triclinic BiTaO4, Ir_Ta center (site 1 of 2), 1 of 4 replaced; optB88-vdW; total magnetization of the cell: 1.998 Bohr magnetons; maximum atom-resolved spin moment: 0.978 Bohr magnetons
double perovskite Ba2MoNiO6, Li_i^{0} center, 40-atom simulation cell; optPBE-vdW (remark: not the ground state); total magnetization of the cell: 7.001 Bohr magnetons; maximum atom-resolved spin moment: 1.441 Bohr magnetons
AgIn5S4Se4 (P-42m), As substituting for Se, 1 in 8; DFT-LDA (remark: doubtful: the k-mesh, or the interpolation on it, may be too coarse); total magnetization of the cell: 0.259 Bohr magnetons; maximum atom-resolved spin moment: 0.094 Bohr magnetons
CsLi2BiBr6 (R-3), Ti substituting for Bi, 1 in 4; r²SCAN; total magnetization of the cell: 1 Bohr magnetons; maximum atom-resolved spin moment: 0.939 Bohr magnetons
ramsdellite TiO2 (Pnma), Re substituting for Ti, 1 in 8; RS-DDH; total magnetization of the cell: 3 Bohr magnetons; maximum atom-resolved spin moment: 2.411 Bohr magnetons
6H-SiC, Te_Si center (site 1 of 3), 1 of 24 replaced; GGA-PBEsol (remark: doubtful); total magnetization of the cell: 0.336 Bohr magnetons; maximum atom-resolved spin moment: 0.019 Bohr magnetons
Ba3SrNb2O9 (P-3m1, no. 164), H_O center (6-fold site), 1 of 18 replaced; r²SCAN (remark: doubtful: the moment doesn't fit the electron count, so bands are partly filled on this k-mesh); total magnetization of the cell: 0.500 Bohr magnetons; maximum atom-resolved spin moment: 0.114 Bohr magnetons
W2MoSe2Te4 (P-6m2, no. 187), Fe_Mo center, 1 of 4 replaced; rVV10; total magnetization of the cell: 1.994 Bohr magnetons; maximum atom-resolved spin moment: 1.971 Bohr magnetons
ZnInAlTe4 (I-4, no. 82), Ge_Al center, 1 of 5 replaced; GGA-PBEsol; total magnetization of the cell: 1 Bohr magnetons; maximum atom-resolved spin moment: 0.128 Bohr magnetons
cubic BaZrO3, P_O center, 8.33% P doping; r²SCAN; total magnetization of the cell: 1 Bohr magnetons; maximum atom-resolved spin moment: 0.481 Bohr magnetons
InCuFe2Se4 (I-42m), Hg substituting for In, 1 in 4; r²SCAN (remark: doubtful); total magnetization of the cell: 0.000 Bohr magnetons; maximum atom-resolved spin moment: 3.355 Bohr magnetons
Ga2S2Te (I41md, no. 109), As_Te center, 1 of 6 replaced; r2SCAN+rVV10; total magnetization of the cell: 1 Bohr magnetons; maximum atom-resolved spin moment: 0.445 Bohr magnetons